Calculated properties

[ωB97M-V//ωB97X-D3(BJ)] gaseous Y(NEtMe)2(OH), name: bis(ethylmethylamido)(hydroxo)yttrium: Y 5s character of the excess-electron orbital in the relaxed anion = 43 %, Y 4d character of the excess-electron orbital in the relaxed anion = 20 %, excess-electron orbital weight outside the occupied free-atom shells (relaxed anion) = 31 %, RMS radius of the excess-electron orbital in the relaxed anion = 2.8 Å